First-principles data

Task: estimate the r²SCAN result for NaRh2(P2O7)2 in P-1.
Answer: minimum phosphorus–oxygen bond distance d_min 1.51 Å, minimum rhodium–oxygen bond distance d_min 1.97 Å and minimum sodium–oxygen bond distance d_min 2.31 Å

Q: What does r²SCAN give for NaTlPtO4 in Imma?
A: The minimum platinum–oxygen bond distance d_min is 2.01 Å, the minimum sodium–oxygen bond distance d_min is 2.22 Å and the minimum thallium–oxygen bond distance d_min is 2.26 Å.

Q: What does r²SCAN give for ScPt2Si3 in C2/m?
A: The minimum platinum–silicon bond distance d_min is 2.31 Å and the minimum scandium–platinum bond distance d_min is 3.00 Å.

Q: What does r²SCAN+rVV10 give for Pb2SnS2Cl2 in C2/m?
A: The minimum lead–sulfur bond distance d_min is 2.74 Å, the minimum tin–sulfur bond distance d_min is 2.83 Å and the minimum tin–chlorine bond distance d_min is 2.86 Å.